Calculated properties

formula, space group, system, theory, remark, result
orthorhombic Mn2FeAl (112), Imm2, -, DFT-r2SCAN, -, adsorption energy of O by r2SCAN -1.26 eV; adsorption energy of N by r2SCAN -0.94 eV; adsorption energy of N less that of O by r2SCAN 0.318 eV
Zr2Co17, R-3m, "(0001) surface, slab: large", DFT-r2SCAN, -, adsorption energy of O by r2SCAN -1.734 eV
cubic Ta6AlSb, Pm-3, -, DFT-r2SCAN, -, adsorption energy of O by r2SCAN -3.091 eV
FeB-type YNi, -, -, DFT-r2SCAN, −3.66 eV and −2.50 eV on other faces, adsorption energy of O by r2SCAN -2.589 eV
hexagonal Fe3Al2Ge (10-12), P63/mmc, -, DFT-r2SCAN, -, adsorption energy of O by r2SCAN -1.12 eV
monoclinic La2Ir2Si (11-1), C2/c, -, DFT-r2SCAN, -, adsorption energy of O by r2SCAN -2.57 eV; adsorption energy of C by r2SCAN 1.94 eV; adsorption energy of C less that of O by r2SCAN 4.511 eV
tetragonal KCu9Si4 (110), I4/mcm, slab: large, DFT-r2SCAN, -, adsorption energy of O by r2SCAN -0.57 eV
C49-TiSi2, -, -, DFT-r2SCAN, −0.77 eV on another face, adsorption energy of O by r2SCAN -1.543 eV
Sr2RhZn, R3m, (0001) surface, DFT-r2SCAN, -, adsorption energy of O by r2SCAN -1.82 eV; adsorption energy of CO by r2SCAN -1.38 eV; adsorption energy of O less that of CO by r2SCAN -0.434 eV
cubic V6PdGa (100), Pm-3, -, DFT-r2SCAN, -, adsorption energy of O by r2SCAN -2.705 eV
CaIrB, Cmce, (100) surface, DFT-r2SCAN, -, adsorption energy of O by r2SCAN -0.85 eV; adsorption energy of C by r2SCAN 2.58 eV; adsorption energy of C less that of O by r2SCAN 3.429 eV
Mn2FeSi, F-43m, (110) surface, DFT-r2SCAN, -, adsorption energy of O by r2SCAN -1.384 eV
Tm3Ni6Si2, Im-3m, (110) surface, DFT-r2SCAN, -, adsorption energy of O by r2SCAN -3.89 eV; adsorption energy of C by r2SCAN 1.19 eV; adsorption energy of C less that of O by r2SCAN 5.07 eV
monoclinic Ta2Nb2C3 (31-1), C2/m, -, DFT-r2SCAN, -, adsorption energy of O by r2SCAN -1.834 eV
cubic La3Ni3Sb4 (110), I-43d, -, DFT-r2SCAN, -, adsorption energy of O by r2SCAN -1.42 eV; adsorption energy of C by r2SCAN 2.98 eV; adsorption energy of C less that of O by r2SCAN 4.40 eV
hexagonal ZnMoN2 (10-10), P63mc, -, DFT-r2SCAN, -, adsorption energy of O by r2SCAN -1.85 eV; adsorption energy of N by r2SCAN -1.36 eV; adsorption energy of N less that of O by r2SCAN 0.484 eV
pyrite CuTe2 (100), -, -, DFT-r2SCAN, -, adsorption energy of O by r2SCAN 1.561 eV; adsorption energy of OOH by r2SCAN 4.38 eV; adsorption energy of O less that of OOH by r2SCAN -2.82 eV
monoclinic Sc2Mo2C3 (31-1), C2/m, -, DFT-r2SCAN, -, adsorption energy of O by r2SCAN -2.35 eV; adsorption energy of C by r2SCAN 1.86 eV; adsorption energy of C less that of O by r2SCAN 4.21 eV
monoclinic Sr2Ir2Ge (11-1), C2/c, -, DFT-r2SCAN, -, adsorption energy of O by r2SCAN -1.33 eV; adsorption energy of C by r2SCAN 1.73 eV; adsorption energy of C less that of O by r2SCAN 3.054 eV
hexagonal FeGa (0001), P6/mmm, -, DFT-r2SCAN, -, adsorption energy of O by r2SCAN -0.929 eV
CoNiAl2, P4/mmm, "(102) surface, slab: large", DFT-r2SCAN, -, adsorption energy of O by r2SCAN -0.81 eV
tetragonal LaPd6Te2 (001), I4mm, -, DFT-r2SCAN, -, adsorption energy of O by r2SCAN 1.88 eV; adsorption energy of CO by r2SCAN -1.14 eV; adsorption energy of O less that of CO by r2SCAN 3.022 eV
NbSiSb, P4/nmm, "(100) surface, slab: large", DFT-r2SCAN, -, adsorption energy of O by r2SCAN -1.041 eV
tetragonal Fe13Ag3 (110), P4/mmm, slab: large, DFT-r2SCAN, -, adsorption energy of O by r2SCAN -1.569 eV